First-principles data

Compound & Symmetry & System & Theory & Remark & Result \\
\hline
In$_{2}$AlNSb$_{2}$ & P3m1 & - & BLYP & - & DOS within ~0.2 eV of E$_{F}$ 0.198 states/eV per atom \\
InGaB2As3Sb & Cm & - & DFT-LDA & - & DOS within ~0.2 eV of E$_{F}$ 0.070 states/eV per atom \\
Sc$_{3}$ZrCu$_{2}$ & P4/mmm & (001)-plane biaxial strain: +2.4%, cell clamped out of plane & LDA (VWN) & - & DOS within ~0.2 eV of E$_{F}$ 0.997 states/eV per atom \\
InSn & I41/amd & - & r²SCAN & - & DOS within ~0.2 eV of E$_{F}$ 0.472 states/eV per atom; avg. Fermi velocity v$_{F}$ 12.33 10⁵ m/s; Drude ħω_p (rms average over x, y and z) 9.641 eV; in-plane Drude plasma frequency 9.438 eV; ω$_{p}$ ∥ c 10.04 eV; orientation-averaged ρλ product 7.747 10⁻¹⁶ Ω m² \\
Li$_{2}$Ga & Cmcm & uniaxial strain ε = -1% along [010] & HSE & - & DOS within ~0.2 eV of E$_{F}$ 0.194 states/eV per atom; E$_{strain}$ 0.221 meV/atom; tension-positive uniaxial stress -0.494 GPa \\
ZrAl3-type Pd$_{3}$In & I4/mmm & - & optB86b-vdW & doubtful: the average over energy may be far from the value at the Fermi level itself, and can even change the other way & DOS within ~0.2 eV of E$_{F}$ 0.451 states/eV per atom \\
PtRh & P4/mmm & - & r²SCAN & - & DOS within ~0.2 eV of E$_{F}$ 1.704 states/eV per atom; Drude ħω_p (rms average over x, y and z) 9.127 eV; in-plane Drude plasma frequency 9.031 eV; ω$_{p}$ ∥ c 9.318 eV; orientation-averaged ρλ product 3.314 10⁻¹⁶ Ω m²; in-plane ρλ product 3.369 10⁻¹⁶ Ω m² \\
PdCuSn$_{2}$ & Fm$\bar{3}$m & - & vdW-DF2 & - & DOS within ~0.2 eV of E$_{F}$ 0.507 states/eV per atom; avg. Fermi velocity v$_{F}$ 8.279 10⁵ m/s; single-crystal elastic constant C11 60.62 GPa; single-crystal elastic constant C12 51.94 GPa; single-crystal elastic constant C44 -4.86 GPa \\
SnPbSi & Imm2 & - & r²SCAN+SOC & - & DOS within ~0.2 eV of E$_{F}$ 0.155 states/eV per atom \\
Ti$_{3}$ReNi$_{2}$ & P4/mmm & uniaxial strain ε = +3% along [100] & GGA-PBEsol & - & DOS within ~0.2 eV of E$_{F}$ 1.086 states/eV per atom; E$_{strain}$ 6.571 meV/atom; tension-positive uniaxial stress 5.015 GPa \\
marcasite-type nickel diselenide & Pnnm & - & DFT-LDA & - & DOS within ~0.2 eV of E$_{F}$ 0.594 states/eV per atom \\
TaB2 & R-3m & - & WC & - & DOS within ~0.2 eV of E$_{F}$ 0.406 states/eV per atom; avg. Fermi velocity v$_{F}$ 5.673 10⁵ m/s \\